formula & symmetry & case & measured & theory & remark & result \\
\hline
LiBiOSe & P4/nmm & -2.25% biaxial strain in the (001) plane & - & PBEsol & - & volume per atom 17 Å³ per atom \\
Pb$_3$Sc$_4$O$_9$ & R$\bar{3}$, No. 148 & - & - & PBEsol & - & lowest q = 0 optical phonon frequency ν$_{opt}$ (minus sign if imaginary) -132.0 cm⁻¹; average high-frequency dielectric constant 6.625; static refractive index n(0) averaged over directions 2.574; Δn (n$_e$ − n$_o$) 0.007 \\
PdAuIn$_2$ & P$\bar{3}$m1, No. 164 & biaxial ε$_∥$ = +3%, (0001) plane & - & PET-OMat-S (machine-learned potential) & without LO-TO splitting & highest Γ-point phonon frequency 180 cm⁻¹ \\
TaNb$_2$MoP$_4$ & P3m1, No. 156 & - & - & HSE06 & - & computed E$_g$ 0.0 eV \\
AlNbO$_4$ (aluminum orthoniobate) & F$\bar{4}$3m, No. 216 & - & - & mBEEF & doubtful & effective mass of electrons 0.70 m0 \\
ZrTi$_2$InB & P4/mmm, No. 123 & - & - & HISS & - & computed E$_g$ 0.0 eV \\
BaSr2In4O9 & R32 & - & - & PBEsol & - & unit-cell parameter a 5.809 Å; c lattice constant 24.33 Å; mass density 6.417 g cm⁻³; ⟨d$_{NN}$⟩ 2.223 Å \\
TlInCd2F4Cl2 & I4mm & - & - & r2SCAN-L & - & computed E$_g$ 1.7 eV \\
K$_2$SrSnTe$_4$ & I$\bar{4}$2m, No. 121 & -1.5% [100] uniaxial strain & - & SevenNet-0+D3(BJ) (machine-learned potential) & - & E$_{strain}$ 0.629 meV/atom; tension-positive uniaxial stress -0.396 GPa \\
zinc-blende magnesium telluride & - & biaxial ε$_∥$ = +0.8%, (001) plane & unstrained MgTe (phase not stated): zone-centre TO phonon = 235 cm⁻¹ (300 K, Raman spectroscopy) & PBEsol & without LO-TO splitting & highest Γ-point phonon frequency 239 cm⁻¹ \\
ZnInAl3 & Cm & - & - & PBEsol & - & volume per atom 19 Å³ per atom \\
CaCdSi & P4/nmm, No. 129 & - & - & HISS+SOC & - & computed E$_g$ 0.0 eV \\
ZrPt$_2$S$_3$Se$_3$ & P3m1, No. 156 & - & - & HSE06+D3(BJ) & doubtful: the gap is so narrow that the bands may be crossed or inverted & computed E$_g$ 0.1 eV \\
AgIn$_2$BiI$_6$ & R3, No. 146 & - & - & HISS & - & computed direct gap E$_g$,dir 2.407 eV; C$_{11}$ 23.79 GPa; C$_{12}$ 18.88 GPa; C$_{13}$ 13.20 GPa; C$_{33}$ 19.54 GPa; C$_{44}$ 3.22 GPa \\
chalcopyrite zinc germanium diphosphide & - & biaxial ε$_∥$ = +1%, (110) plane & - & LDA & - & E$_{strain}$ 2.299 meV/atom; mean in-plane stress σ$_∥$ (positive = tensile) 1.889 GPa \\
TiNb$_3$C$_3$ & R3m, No. 160 & - & - & MACE-MPA-0 (machine-learned potential) & doubtful: the cell is unstable against strain in DFT & C$_{44}$ 9.43 GPa; Poisson's ratio from the Hill-averaged bulk and shear moduli 0.389 \\
Fr$_2$NaH$_3$ & I4/mmm, No. 139 & - & - & LDA+SOC & - & effective mass of electrons 0.54 m0 \\
MnRh$_2$Al$_3$ & P4/mmm, No. 123 & biaxial ε$_∥$ = +1.5%, (001) plane & - & r2SCAN & - & unit-cell parameter a 2.968 Å; c lattice constant 9.211 Å; mass density 6.994 g cm⁻³; ⟨d$_{NN}$⟩ 2.591 Å; minimum first-shell coordination distance d$_{min}$ of Mn 2.636 Å; first-shell Mn bond distance (max.) 2.636 Å \\
1T-PdSe2 & P-3m1 & +2% uniaxial strain along [0001] & - & rev-vdW-DF2 & - & DOS near E$_F$ (about ±0.2 eV) 0.424 states/eV per atom; mean magnitude of the group velocity on the Fermi surface 5.129 10⁵ m/s; E$_{strain}$ 1.114 meV/atom; tension-positive uniaxial stress 0.833 GPa \\
RbH2I & Pmmn & - & - & r2SCAN+D3(BJ) & doubtful: it includes the strain energy of another functional's geometry & formation energy -0.9 eV/atom \\
WCu$_5$ & R32, No. 155 & - & - & MACE-MPA-0 (machine-learned potential) & - & volume per atom 13 Å³ per atom \\
ordered Mg$_{0.5}$Zn$_{0.5}$O & P3m1, No. 156 & biaxial ε$_∥$ = -1%, (0001) plane & - & PET-OMat-S (machine-learned potential) & - & volume per atom 12 Å³ per atom \\
Pb$_3$Sn$_3$S$_4$Se$_2$ & P3m1, No. 156 & -1% [0001] uniaxial strain & - & PET-OMat-S (machine-learned potential) & - & volume per atom 27 Å³ per atom \\
Na$_2$AsPS$_4$ & P1, No. 1 & - & - & PBEsol & - & lowest q = 0 optical phonon frequency ν$_{opt}$ (minus sign if imaginary) 57.00 cm⁻¹; average high-frequency dielectric constant 5.752; static refractive index n(0) averaged over directions 2.398 \\